crystal & symmetry & case & functional & remark & result \\
\hline
amorphous Al2O3 between W(110) electrodes with 6.2 more O per nm² & - & Al atom (bonded to 4 O at 1.75 to 1.88 Å and 1 H at 1.80 Å; bonded to the added H; 2.8 Å into the amorphous Al2O3 from the electrode's outer plane) at H on O's site (1.5 Å into the amorphous Al2O3 from the electrode's outer plane) in a stack & r2SCAN & one small model of the interface; the stack has a lower, rebuilt form; includes a wider rearrangement of the stack; atoms move off their sites & Bader charge on Al in the ground state 2.57 e; screening charge (electrons gained) on the core-hole atom in bands within roughly 1 eV of E$_{F}$ 0.06 \\
clean amorphous Al$_{2}$O$_{3}$ surface & - & surface Al atom (bonded to 5 O; 2.5 Å below the adsorbate-free surface's top heavy atom) beside reacted InMe3 (split into C2H6In (on O) and CH3 (on Al)), surface coverage 0.90 nm⁻² & r2SCAN on r2SCAN+rVV10 geometries & one small patch, and a learned potential made the glass; other products may be lower & Bader charge on Al in the ground state 2.50 e; final-state partial charge on Al from Bader analysis, including the charge of the core hole 2.94 e \\
Al1 N1 & - & Be–C defect pair ($\mathrm{Be_{Al}}$–$\mathrm{C_{N}}$), charge 0, atom: Al with 3 N at 1.87 to 1.92 Å and 1 C at 1.93 Å, 1.9 Å from the defect & r2SCAN & - & ground-state Bader charge of Al 2.37 e; Bader charge difference Δq of Al (defective minus pristine crystal) -0.03 e \\
uncovered (111) face of aluminum & - & surface Al atom (bonded to 9 Al, and to Ga of the adsorbate; 0.1 Å above the adsorbate-free surface's top heavy atom; one of 3 alike) beside reacted GaEt3 (split into C4H10Ga (on Al) and C2H5 (on Al)), surface coverage 0.91 nm⁻² & r2SCAN on r2SCAN+rVV10 geometries & other products may be lower & Bader charge on Al in the ground state 0.21 e; final-state partial charge on Al from Bader analysis, including the charge of the core hole -1.27 e; initial-state Al 2p3/2 CLS range over like atoms (max − min) 0.24 eV \\
wurtzite GaN & P63mc & Al on Ga's site next to Be on Ga's site, charge -1, atom: Al with 4 N at 1.88 to 1.93 Å, part of the defect & r2SCAN & - & ground-state Bader charge of Al 2.41 e \\